{"formula": "CoNb2Si2", "sg": "Immm", "xc": "DFT-r2SCAN", "4d orbital population per Nb atom (occupied states)": 4.4, "band center ε_4d − EF of occupied Nb states [eV]": -2.61, "3d orbital population per Co atom (occupied states)": 8.0, "band center ε_3d − EF of occupied Co states [eV]": -2.06, "3p orbital population per Si atom (occupied states)": 2.8, "band center ε_3p − EF of occupied Si states [eV]": -4.27}